DFT results

Formula	Symmetry	System	Theory	Remark	Result
low-density a-InGaZnO4 (ρ = 5.53 g/cm³)	-	O atom (bonded to 1 In, 1 Ga and 1 Zn; to 2 In, 1 Ga and 1 Zn without the defect; 2.86 Å from the defect) at interstitial H (charge -1; as a hydroxyl; nearest metals Ga at 2.4 Å, Zn at 2.5 Å, In at 3.1 Å, Ga at 3.4 Å and Zn at 3.6 Å)	LAK on r2SCAN geometries	such values missed their lab check; a learned potential made the glass; metals trap two of the electrons, and in HSE06 such forms are almost never as stable as charge +1; includes a lasting rearrangement of the glass	quadrupole coupling C_Q of ¹⁷O 4.27 MHz
single gas-phase pair of neutral C and Ti atoms	-	lowest-energy electronic solution found, vs. two non-interacting atoms	scalar-relativistic CCSD(T)	not checked against measurements	interaction energy (0.1 Å apart) 9695.2 eV; interaction energy (0.125 Å apart) 6806.2 eV; interaction energy (0.15 Å apart) 5018.4 eV; interaction energy (0.2 Å apart) 2955.2 eV; interaction energy (0.25 Å apart) 1851.8 eV; interaction energy (0.3 Å apart) 1220.8 eV
Cu self-diffusion along the Σ3 (112)[1-10] symmetric tilt grain boundary in fcc Cu	-	-	DFT-r2SCAN	this method missed its lab check	formation energy of the Cu vacancy 0.79 eV; formation energy of the Cu self-interstitial 1.27 eV
the reaction acac* → CH3C(O)CHC(CH2)O* + H* on Rh(111)	-	acac: acetylacetonate	rev-vdW-DF2	this method missed its lab check	activation barrier from the adsorbed reactant 0.39 eV
polar orthorhombic (Pca21) ZrO2 with Ge on 3.12% of the cation sites	-	unstressed, a single quasi-random Zr31GeO64 supercell, uniform P reversal in which polar and spacer layers trade places	r2SCAN+rVV10	not checked against measurements	switching barrier 27.3 meV per formula unit; energy of the reversed state relative to the start, with the dopants left in place 0.0 meV per formula unit; spontaneous polarization (half the charge switched along c) 48.9 μC/cm²
methyl-terminated amorphous SiO2 with residual OH (2.8 Si-CH3 and 1.4 OH per nm²), a model of SiOCH	-	tricarbonyl(trimethylenemethane)ruthenium adsorbed on a full inhibitor layer of butyltrihydroxysilane (bound by Si(nBu)(OH)3 → SiC4H11O3* + H*; 2.8 per nm²), less one molecule per cell,, 1.45 nm² slab cell, gas phase at 10 Pa	transition-state theory on r2SCAN+rVV10	not checked against measurements; one patch of a glass that a learned potential made; the slab may have a lower form; with estimated vibrations	log10 of the equilibrium fractional coverage by the intact molecule, ignoring reactions (250 °C) -6.6
gaseous RuS⁺	-	sextet, cation of: ruthenium monosulfide	B2GP-PLYP-D3(BJ)//ωB97X-D3(BJ)	the doublet is spin-contaminated, so the true gap may differ much; a ground state's spin is unsure	electronic energy of the doublet relative to the sextet 0.70 eV
Si2ON2	Cmc21	Ga on Si's site, with the pure elements as reservoirs	rev-vdW-DF2 with HSE06 band edges	not checked against measurements	formation energy with Fermi level in mid gap 2.12 eV; most stable charge with Fermi level in mid gap -1 e